DFT results

When a Zn atom (with a share of the trapped electrons; neighbours O at 1.94, 2.11 and 2.26 Å; nearest metal Zn at 2.37 Å; 3.62 Å from the defect) at interstitial H (charge -1; as a hydroxyl; nearest metals Ga at 2.3 Å, Zn at 2.4 Å, Ga at 2.6 Å, Ga at 2.7 Å and Zn at 2.8 Å) in amorphous ternary oxide containing gallium and zinc in a mole ratio of 1 to 2 is calculated with LAK ΔSCF on r2SCAN geometries (remark: not checked against measurements; a learned potential made the glass; it may ionize in a larger cell; metals trap two of the electrons, and in HSE06 such forms are almost never as stable as charge +1; without the cell's charged background, about 0.2 eV higher per unit of positive charge), the core-level Zn 2p binding-energy shift (relative to its element's mean in the defect-free film) is -0.50 eV.
When α-Ga2O3 (R-3c) doped with Si on 6.25% of the Ga sites (2.6×10²¹ cm⁻³) (periodically doped with neutral impurities, r2SCAN cell parameters from before doping, excluding SOC) is calculated with r²SCAN (remark: the same calculation in HSE06 missed its lab check), the calculated change in the band gap on doping (between the host-like band edges) is -0.123 eV.
We ran r2SCAN+rVV10 on the etch step (*N)2(*NH)Si(NH2) + HF(g) + NH3(g) → (*N)2(*NH)SiF + NH3(g) + NH3(g) (HF replacing NH2, with NH3 as the proton's relay) on amorphous Si3N4 slab bearing 4.3 NH2 and 4.3 NH per square nanometer of surface (initial coordination shell of the reacting Si: 4 N at 1.71, 1.71, 1.81 and 1.85 Å, scissile bond 1.71 Å, supercell area 1.16 nm²) (remark: a proton is already shared or passed in the adsorbed state; one patch of a glass that a learned potential made; one site of one small amorphous model; the surface is metastable, as it has a lower form) and found that its zero-point correction to the activation barrier (from the adsorbed state) is 0.05 eV and its zero-point correction to the co-adsorption energy of both molecules before reaction is 0.17 eV.
We ran detailed balance with unit sticking on r2SCAN+rVV10//rev-vdW-DF2 on C2H6 adsorbed on Al-terminated D023-ZrAl3(110) (remark: the same calculation in rev-vdW-DF2 missed its lab check on binding energies) and found that its log10 of the desorption rate constant in s⁻¹ (200 °C) is 11.8, its log10 of the desorption rate constant in s⁻¹ (300 °C) is 12.0 and its log10 of the desorption rate constant in s⁻¹ (400 °C) is 12.1.
We ran LAK on r2SCAN geometries on Pmc21 MgZnO2 doped with 2.6×10^21 cm^-3 Ga on Zn sites (12.5% substitution) (long-range-ordered alloy, regularly spaced neutral dopants, constrained to the pristine r2SCAN cell, no SO coupling) (remark: the same calculation in HSE06 missed its lab check) and found that its calculated change in the band gap on doping (between the host-like band edges) is -0.079 eV.
When an ordered substitutional alloy with N occupying 1/16 of the Si sites in elemental silicon (Fd-3m, #227) (electrically neutral R3m cell of Si15N, tensile test along [111], fully relaxed apart from the imposed strain) is calculated with r²SCAN (remark: run without spin, though a magnetic state lies lower at the highest stress; the cell distorts with no load, and only one orientation of that was followed; on a k-mesh that may miss the band edges), the calculated band gap (from the highest filled to the lowest empty level, so zero if the guest adds carriers, at 12.5% tensile strain) is 0.00 eV, the calculated band gap (from the highest filled to the lowest empty level, so zero if the guest adds carriers, at 15% tensile strain) is 0.00 eV, the calculated band gap (from the highest filled to the lowest empty level, so zero if the guest adds carriers, at 17.5% tensile strain) is 0.00 eV and the calculated band gap (from the highest filled to the lowest empty level, so zero if the guest adds carriers, at 20% tensile strain) is 0.00 eV.
We ran r2SCAN+rVV10 on the band of the scissor of CH2 bonded to C and Zn (one mode per cell) at the reacting site before the step O-H* + O-ZnEt* → (O)2Zn* + C2H6 (earlier: ZnEt2 binds at O-H and loses Et as C2H6) on amorphous InGaZnO4 with 6.9 OH per nm² (1.2 nm² cell) (remark: not checked against measurements; one small patch, and a learned potential made the glass) and found that its infrared intensity (per cell, field normal to the surface) is 0.9 km/mol.
We ran PBE0-D3(BJ)//ωB97X-D3(BJ) on the gas-phase silylation MoH2(EtCp)2 + SiH4 → MoH(EtCp)2(SiH3) + H2 (remark: not checked against measurements) and found that its activation enthalpy at 298 K (from separated reactants, singlet path) is 171.5 kJ/mol.